Simulation summary

crystal & case & method & remark & result \\
\hline
a free-standing (011) film of 4 cation layers cut from polar orthorhombic (Pca21) ZrO2 & polar axis c, with 3 H2O taken up on each face and 1 × (H⁺ taken off on the positive face and H⁺ added on the negative face) per 38 Å² cell & HSE06 on r2SCAN+rVV10 geometries & not checked against measurements; some molecules are loosely bound and turn easily; sensitive to the arrangement of H; the k-mesh can miss a band edge & bulk-referenced electron affinity (positive polarization face) 1.43 eV \\
substrate-free film of 10 cation planes cut parallel to (110) from a halite-type GaN crystal (Fm-3m) & 2×2 slab model with a 50 Å² cross section, 3 H₂O added to each of its two faces & one-shot HSE06 on r2SCAN+rVV10 orbitals and geometries & not checked against measurements; the film's outer layers changed phase; sensitive to the arrangement of H; the k-mesh can miss a band edge & E_ea relative to the bulk conduction-band edge (mean of both sides) 2.49 eV \\
isolated slab of 6 cation layers cleaved from bulk rutile TiO₂ (P42/mnm) along the (110) plane & dopants in the second cation layer: 1 Ce for Ti in a bare 2×1 cell of 38 Å² & one-shot HSE06 on r2SCAN+rVV10 orbitals and geometries & not checked against measurements; one-shot gaps come out too wide in this compound; the k-mesh can miss a band edge & dopant-side electron affinity 4.72 eV; electron affinity χ on the far side of the film 4.33 eV; theoretical bandgap (counting any surface states) 3.96 eV \\
a free-standing (010) film of 6 cation layers cut from non-polar orthorhombic (Pbcn) HfO2 & indexed on a 4.9 × 5.7 × 5.2 Å cell, with 1 H2O taken up on each face per 25 Å² cell & one-shot HSE06 on r2SCAN+rVV10 orbitals and geometries & not checked against measurements; it may have no barrier to the lower form; sensitive to the arrangement of H; only metastable; the k-mesh can miss a band edge & E_ea relative to the bulk conduction-band edge (mean of both sides) 1.41 eV \\